{"formula": "otherwise unpassivated InN(10-10) surface", "case": "reaction NH3(g) + H* → NH2* + H2(g) (exchange with a surface group; the molecule's H atom bonds to the surface group's H atom, and the rest of the molecule stays on the surface) at a surface In atom, A = 1.61 nm² per surface cell", "xc": "r2SCAN+rVV10", "Bader charge of the reacting In atom at the transition state [e]": 1.57, "Bader charge of the reacting N atom at the transition state [e]": -1.25}
{"formula": "otherwise pristine InP(001)-2×4 in the mixed-dimer model", "case": "reaction H2(g) + Cl* → H* + HCl(g) (exchange with a surface group; the molecule's H atom bonds to the surface group's Cl atom, and the rest of the molecule stays on the surface) at a surface In atom, H bonded to a neighbouring P, A = 2.77 nm² per cell", "xc": "r2SCAN+rVV10", "Bader charge of the reacting In atom at the transition state [e]": 0.66, "Bader charge of the reacting Cl atom at the transition state [e]": -0.64}
{"formula": "F-terminated bixbyite In2O3(111) (3.4 F nm⁻²)", "case": "ligand transfer F* + SnCl4 → Cl* + SnFCl3, which hands Cl to a top In atom (originally bonded to 3 O and 3 F), surface area of 1.78 nm² per cell", "xc": "r2SCAN+rVV10", "Bader charge of the reacting In atom at the transition state [e]": 1.96, "Bader charge of the reacting F atom at the transition state [e]": -0.76, "Bader charge of the reacting Sn atom at the transition state [e]": 2.34, "Bader charge of the reacting Cl atom at the transition state [e]": -0.59}